Crystal  Space group  System  Method  Remark  Result
CaCe₃S₄  Cmmm  -  DFT-r2SCAN  -  highest spin moment of any atom 0.786 μB
CrMnO4  Cmcm  -  DFT-r2SCAN  not the ground state  highest spin moment of any atom 3.968 μB
CoNiPdInSb  Pmc2₁  2/2 superlattice  GAM  doubtful  highest spin moment of any atom 0.755 μB
HoCsS₂  R3̄m  -  TASK  not the ground state  highest spin moment of any atom 3.796 μB
Eu₄Bi₂O  I4/mmm  -  DFT-HSE06  -  highest spin moment of any atom 6.735 μB
Ag₂AlFeS₄  I4̄  -  DFT-HSE06  -  highest spin moment of any atom 3.840 μB
CrSCl  -  nanosheet, 2L, θ = 180°, Cl atop Cr  r²SCAN+rVV10  -  highest spin moment of any atom 2.920 μB; bilayer E_bind per unit area 0.232 J/m^2
RbNdS2  R-3m  -  LDA (VWN)  -  highest spin moment of any atom 3.107 μB
Cs₂RuI₆  Fm3̄m  -  HSE12s  -  highest spin moment of any atom 1.767 μB
NaCuMnTeSe  P3m1  2/2 superlattice  BEEF-vdW  -  highest spin moment of any atom 4.245 μB
Eu4As2O  I4/mmm  -  DFT-HSE06  -  highest spin moment of any atom 6.937 μB
MnCdSe₂  P3̄m1  1/1 superlattice  DFT (LDA)  -  highest spin moment of any atom 4.107 μB
Ag2AlFeCl6I2  P1  1 + 1 superlattice  DFT-r2SCAN  -  highest spin moment of any atom 3.827 μB
MnPtSe₂S₂  Cm  1/1 superlattice  r²SCAN+rVV10  -  highest spin moment of any atom 3.351 μB
W₂Co₅Ir₅  Pmma  2/2 superlattice  DFT-PBEsol  doubtful  highest spin moment of any atom 0.786 μB
AmI3  P63/m  -  BLYP+U+SOC  -  highest spin moment of any atom 5.646 μB; maximum absolute site-resolved orbital moment m_orb 2.278 μB
Cu2CrSbTe4  R-3m  1 + 1 superlattice  SCAN  -  highest spin moment of any atom 3.375 μB
MgMnW₂O₈  P2  1/1 superlattice  optB88-vdW  not the ground state  highest spin moment of any atom 4.443 μB
LaCmCl6  P-6  -  PBEsol+SOC  -  highest spin moment of any atom 6.480 μB; maximum absolute site-resolved orbital moment m_orb 0.091 μB
MnZnMo₂O₈  P2  1/1 superlattice  DFT-r2SCAN  -  highest spin moment of any atom 4.364 μB
Y2Co3RuSi2Ge2  Pm  2 + 2 superlattice  DFT-PBEsol  doubtful  highest spin moment of any atom 0.262 μB
NpO₂F₂  -  nanosheet  BEEF-vdW  -  highest spin moment of any atom 1.108 μB
Dy2VAsO8  I-4m2  1 + 1 superlattice  DFT-r2SCAN  -  highest spin moment of any atom 4.922 μB
SrEu₂Bi₂  P3̄m1  -  HSE03  -  highest spin moment of any atom 6.733 μB